{"compound": "m-zirconia", "system": "Y substitutional on Zr paired with H at an interstitial site, charge +1, spin 1/2, about C1 symmetry, nucleus: O with 2 Zr at 2.08 to 2.13 Å, 1 O at 2.31 Å and 1 Y at 2.47 Å, with the most spin", "method": "r2SCAN on HSE06 geometries", "remark": "a lower, rearranged state exists", "¹⁷O nuclear quadrupole coupling e²Qq/h [MHz]": -8.40, "site spin magnetisation (Voronoi-cell integration) [electrons]": 0.486}
{"compound": "short-circuited metal-insulator-metal stack (metal: Rh(111), insulator: wurtzite Al0.86Sc0.14N(0001))", "system": "8 cation planes, ordered, zigzag minority-cation chains, fcc Rh matched to film, abrupt, single domain, P-head interface", "method": "r2SCAN+rVV10", "remark": "not checked against measurements", "interplanar distance from the film's interfacial cation layer to the nearest electrode plane [Å]": 2.31, "rumpling of the electrode's first atomic plane [Å]": 0.36, "electrode Bader charge (half nearest the interface) [e/nm²]": -5.59, "Bader atomic charge averaged over the film's outermost N atoms [e]": -2.28, "maximum vertical offset Δz of the film's N from its outermost cations (positive toward the electrode) [Å]": -0.31}
{"compound": "elementary step H2O2_ad → 2 OH_ad on Rh(111) with a Cl precoverage of 6.0 × 10¹⁴ atoms/cm²", "system": "slab area 1.01 × 10⁻¹⁴ cm² per cell", "method": "harmonic transition-state theory on rev-vdW-DF2", "remark": "this method missed its lab check on clean surfaces' barriers; the saddle has no imaginary mode on a rigid slab; the saddle is mainly another motion than the bond's breaking", "log10(k_rev/s⁻¹) at 300 °C, per site at unit coverages": -7.1}
{"compound": "tungsten disilicide", "space_group": "I4/mmm, #139", "system": "He interstitial migration, fast-diffusion direction, parallel to the (001) plane", "method": "PBEsol + harmonic transition-state theory on rescaled r2SCAN geometries and vibrations", "remark": "not checked against measurements; most of the impurity would be trapped at vacancies, so a measured diffusivity would be lower", "log10 of the diffusion coefficient in m²/s at 100 °C": -14.8, "log10 of the diffusion coefficient in m²/s at 400 °C": -10.8, "log10 of the diffusion coefficient in m²/s at 800 °C": -9.0, "diffusion activation energy Q (from the slope of the Arrhenius plot at 400 °C) [eV]": 0.67, "base-10 logarithm of the Arrhenius prefactor for diffusion in m²/s at 400 °C": -5.8}
{"compound": "OH/H-terminated Si(100)-(2×1) (one of each per dimer, all OH on the same side of the dimer row)", "system": "C atom (in a molecule with no bond to the surface; bonded to 3 H and O) of intact adsorbed SiMe3(OMe), areal coverage of 0.85 per square nanometer", "method": "PBEsol ΔSCF on r2SCAN+rVV10 geometries", "remark": "its lab check passed, but had no case like this; the surface is metastable, as it has a lower form", "BE(C 1s) relative to E_vac of the surface prior to adsorption (single-line experimental calibration) [eV]": 291.72}
{"compound": "the aqueous cleavage of the Si-Br bond of Si(SiH3)3-Br (a cluster model of silicon after a halogen's etch) by water", "system": "6 further explicit waters, in pure water, associative path", "method": "r2SCAN-D4/SMD//B3LYP-D4", "remark": "this method missed its lab check; rough, as its top isn't a saddle", "Gibbs free energy barrier at 25 °C (largest rise from the reactants or any preceding minimum) [kJ/mol]": 27.3, "log10(k_Eyring/s⁻¹) per bond at 25 °C in pure water": 8.0}
{"compound": "perovskite SrHfO3 with 4 Sn for Hf in 8 formula units", "system": "one quasi-random cell, stress-free, space group P-1, pseudocubic axes a ≤ b ≤ c", "method": "PBEsol on r2SCAN+rVV10 geometries", "remark": "this method missed its lab check", "optical dielectric constant ε_opt (E ∥ a)": 4.34, "ε^∞_bb": 4.36, "clamped-ion dielectric constant in the c direction": 4.36}
{"compound": "non-crystalline In-Ga oxide of metal composition In:Ga = 1:2", "system": "O atom (bonded to 1 In and 2 Ga; 2.91 Å from the defect) at interstitial H (charge +1; as a hydroxyl; nearest metals Ga at 2.5 Å, In at 2.6 Å, Ga at 2.7 Å, Ga at 2.8 Å and In at 3.2 Å)", "method": "DFT-r2SCAN", "remark": "not checked against measurements; a learned potential made the glass; without the cell's charged background, about 0.2 eV higher per unit of positive charge; with the core hole its sign may differ", "initial-state chemical shift of the O 1s binding energy from its mean in the defect-free film [eV]": 0.70, "O 1s BE shift (initial state only, same atom, defective minus pristine) [eV]": 0.14}